Calculated properties

F-terminated amorphous HfO2 (6.7 F nm⁻²), surface Hf atom (bonded to 3 O and 4 F; 2.7 Å below the surface's top heavy atom) by r2SCAN ΔSCF on r2SCAN+rVV10 geometries (remark: its lab check passed, but had no case like this; one small patch, and a learned potential made the glass; the surface is metastable, as it has a lower form; its calibration, in a metal, may not carry over; less sure for a transition metal in a compound) → Hf 4f7/2 core-electron binding energy (CEBE) relative to vacuum after calibration to a single measured line 22.87 eV
bare Ru(0001), Hf atom (bonded to 4 O, and to Ru of the surface) of intact adsorbed Hf(OMe)4, coverage 0.99 per nm² by r2SCAN ΔSCF on r2SCAN+rVV10 geometries (remark: its lab check passed, but had no case like this; its calibration, in a metal, may not carry over; less sure for a transition metal in a compound) → Hf 4f7/2 XPS peak position on a Fermi-referenced binding-energy scale calibrated with one measured line 15.22 eV
β-Si3N4(0001) surface with 6.0 NH2 and 6.0 NH groups per nm², Hf atom (in C4H12HfN2; bonded to 2 N, and to 3 N of the surface) of the adsorbed product of the step N-H* + N-Hf(NMe2)3* → (N)2Hf(NMe2)2* + HNMe2 (earlier: Hf(NMe2)4 binds at N-H and loses NMe2 as HNMe2), surface coverage 0.67 nm⁻² by HSE06 ΔSCF on r2SCAN+rVV10 geometries (remark: its lab check passed, but had no case like this; its calibration, in a metal, may not carry over; the product may have lower forms; less sure for a transition metal in a compound) → Hf 4f7/2 core-electron binding energy (CEBE) from the adsorbate-free substrate's vacuum level on a scale anchored to one measured line 19.22 eV
Mo(110) surface with a 1/2 ML (2×1) oxygen overlayer in threefold sites, Hf atom (bonded to 4 I, and to 2 O of the surface) of intact adsorbed HfI4, surface coverage 0.89 nm⁻² by PBEsol ΔSCF on r2SCAN+rVV10 geometries (remark: its lab check passed, but had no case like this; its calibration, in a metal, may not carry over; less sure for a transition metal in a compound) → Hf 4f7/2 XPS peak position on a Fermi-referenced binding-energy scale calibrated with one measured line 15.87 eV
uncovered (111) face of CoSi2 with a terminal silicon–cobalt–silicon trilayer, Hf atom (bonded to 4 N, and to 3 Co of the surface) of intact adsorbed Hf(NEtMe)4, surface coverage 0.91 nm⁻² by PBEsol ΔSCF on r2SCAN+rVV10 geometries (remark: its lab check passed, but had no case like this; its calibration, in a metal, may not carry over; less sure for a transition metal in a compound) → Hf 4f7/2 XPS peak position on a Fermi-referenced binding-energy scale calibrated with one measured line 15.65 eV
dried a-SiO2 with strained, exposed Si atoms and 1.4 free OH groups per nm², Hf atom (in HfI4; bonded to 4 I, and to O of the surface) of reacted HfI4 (inserted into a surface Si-O bond), surface coverage 0.69 nm⁻² by HSE06 ΔSCF on r2SCAN+rVV10 geometries (remark: its lab check passed, but had no case like this; one small patch, and a learned potential made the glass; the surface is metastable, as it has a lower form; its calibration, in a metal, may not carry over; other products may be lower; less sure for a transition metal in a compound) → Hf 4f7/2 core-electron binding energy (CEBE) from the adsorbate-free substrate's vacuum level on a scale anchored to one measured line 22.77 eV
bare monoclinic ZrO2(-111), Hf atom (in Cl3Hf; bonded to 3 Cl, and to 2 O of the surface) of the adsorbed product of the step HfCl4 → HfCl3* + Cl*, coverage 0.75 per nm² by HSE06 ΔSCF on r2SCAN+rVV10 geometries (remark: its lab check passed, but had no case like this; its calibration, in a metal, may not carry over; the product may have lower forms; less sure for a transition metal in a compound) → Hf 4f7/2 core-electron binding energy (CEBE) from the adsorbate-free substrate's vacuum level on a scale anchored to one measured line 22.15 eV
Si(111), with one H on each top Si atom, Hf atom (in C9H24HfN3; bonded to 3 N, and to Si of the surface) of the adsorbed product of the step Si-H* + Hf(NEtMe)4 → Si-Hf(NEtMe)3* + HNEtMe, coverage 0.87 per nm² by PBEsol ΔSCF on r2SCAN+rVV10 geometries (remark: its lab check passed, but had no case like this; its calibration, in a metal, may not carry over; the product may have lower forms; less sure for a transition metal in a compound) → Hf 4f7/2 core-electron binding energy (CEBE) from the adsorbate-free substrate's vacuum level on a scale anchored to one measured line 20.04 eV